Calculated properties

Q: What does DFT (PBEsol) give for CdGeCO (R3m) (same cell size and shape as SnGeCO)?
A: The N(E) within ~0.2 eV of E$_{F}$ is 0.512 states/eV per atom and the average Fermi velocity is 3.116 10⁵ m/s.

Q: What does r²SCAN+rVV10 give for NaGaSeTe (P6$_{3}$mc)?
A: The N(E) within ~0.2 eV of E$_{F}$ is 0.947 states/eV per atom.

Task: estimate the rSCAN result for Ga$_{2}$NP (P3m1).
Answer: N(E) within ~0.2 eV of E$_{F}$ 0.066 states/eV per atom

Q: What does LAK give for TaMoS$_{2}$Se$_{2}$ (P3m1)?
A: The N(E) within ~0.2 eV of E$_{F}$ is 0.398 states/eV per atom.

Q: What does WC give for ScVSi$_{2}$ (Pmc2$_{1}$)?
A: The N(E) within ~0.2 eV of E$_{F}$ is 0.352 states/eV per atom.

Q: What does DFT-LDA give for ZrTaSi$_{2}$ (Cmmm) (remark: doubtful)?
A: The N(E) within ~0.2 eV of E$_{F}$ is 0.478 states/eV per atom.

Task: estimate the r2SCAN meta-GGA result for Cu$_{2}$CdGeO$_{4}$ (P-3m1) (same cell size and shape as Cu$_{2}$PbGeO$_{4}$).
Answer: N(E) within ~0.2 eV of E$_{F}$ 0.496 states/eV per atom, spin polarisation near the Fermi level -59.80 % and maximum local spin moment 0.227 μ_B

Task: estimate the r2SCAN meta-GGA result for CoAl$_{2}$B$_{6}$ (R-3m) (remark: not the ground state).
Answer: N(E) within ~0.2 eV of E$_{F}$ 0.204 states/eV per atom, spin polarisation near the Fermi level -34.32 % and maximum local spin moment 1.903 μ_B